- monoclinic ordered W0.5Mo0.5S2 [C2/m, No. 12], under 6 GPa: PBE+D3(BJ) d_max from W to its first coordination shell 2.388 Å, volume change -7.806 %
- half-Heusler NbFeSb: LDA lowest optical-branch frequency at the BZ center (negative for an imaginary mode) 215.9 cm^-1
- orthorhombic Zr2TaCo2Si3 [Cmc2_1, No. 36], biaxially strained by -0.8% in the (001) plane: r2SCAN calculated electronic band gap 0.00 eV
- cubic Hg2O [Pn-3m, No. 224], under 2 GPa: LDA (remark: doubtful) electronic density of states near the Fermi level (within about 0.2 eV) 0.259 states/eV per atom
- Nb2MnB2 [P4/mbm], no spin: PBE electronic density of states near the Fermi level (within about 0.2 eV) 0.623 states/eV per atom
- CuPt-type GaAs0.5Sb0.5: PBEsol lowest optical-branch frequency at the BZ center (negative for an imaginary mode) 46.80 cm^-1
- rock-salt CaTe, ε_[001] = -2%, uniaxial: PBEsol (remark: without LO-TO splitting) highest-frequency Γ mode without LO–TO splitting 187 cm^-1
- BaSnP2O8 [C2/m]: PBE+D3 (remark: doubtful) harmonic mean of the directional hole effective masses 2.389 m₀
- monoclinic PbSi5Ge4C2 [Cm, No. 8], biaxially strained by +1.5% in the (001) plane: PET-OMat-S (machine-learned potential) mean atomic volume 19.5 Å³ per atom
- SnF4 [I4/mmm], at 2 GPa: r2SCAN+D3(BJ) electron band mass 0.54 m₀
- tetragonal Mg2PdZn [P4/mmm, No. 123], ε_[110] = -2%, uniaxial: PBEsol lattice constant a 3.170 Å, cell parameter along the c axis 6.438 Å, density 5.657 g/cc, mean nearest-neighbour distance 2.721 Å, min. Zn–1NN distance 2.796 Å, d_max from Zn to its first coordination shell 3.219 Å
- CoAl2 [P-3m1]: r2SCAN (remark: doubtful: it includes the strain energy of another functional's geometry) ΔE_f -0.18 eV atom⁻¹
- RbO4Cl [F-43m]: PBEsol+D3(BJ) (remark: without LO-TO splitting) highest-frequency Γ mode without LO–TO splitting 1042 cm^-1
- trigonal AuCuSbBi [P3m1, No. 156]: PBEsol out-of-plane (c-axis) ρλ product 11.04 10⁻¹⁶ Ω m²
- cubic Ta3SiC4 [P-43m, No. 215]: PBEsol lowest optical-branch frequency at the BZ center (negative for an imaginary mode) 119.6 cm^-1
- tetragonal NaZnAs [P4/nmm, No. 129]: PBEsol calculated electronic band gap 0.42 eV
- trigonal BaBVO5 [P3_221, No. 154]: PBE+U ΔE_f -2.90 eV atom⁻¹
- ordered Sn0.5Ge0.5Se, ultrathin sheet, uniaxial strain of +1.6% in the sheet plane, transverse to the shortest primitive vector: CHGNet 0.3.0 (machine-learned potential) (remark: without LO-TO splitting) highest-frequency Γ mode without LO–TO splitting 175 cm^-1
- sinoite (Si2N2O): GW (G₀W₀@PBE) calculated electronic band gap 6.95 eV
- HfZr2Ti2N5 [R-3m]: r2SCAN (remark: doubtful: it includes the strain energy of another functional's geometry) ΔE_f -1.94 eV atom⁻¹
- rhombohedral Tl3AsS3 [R3m, No. 160], under +4.5% shear between [0001] and [11-20]: PBEsol calculated minimum direct band gap 0.694 eV
- trigonal Ga2AlN3 [P3m1, No. 156], ordered P3m1 structure with 17% unlike-atom pairs: r2SCAN+rVV10 (remark: doubtful: it includes the strain energy of another functional's geometry) total energy minus that of the P3m1 configuration in which 33% of pairs are unlike -0.705 meV atom⁻¹
- tetragonal FeVSbO6 [P4_2nm, No. 102]: PBE+U largest local spin magnetic moment μ_spin 4.320 μB
- tetragonal LiAg3 [I4/mmm, No. 139]: WC electronic density of states near the Fermi level (within about 0.2 eV) 0.293 states/eV per atom, average Fermi velocity 10.71 10⁵ m/s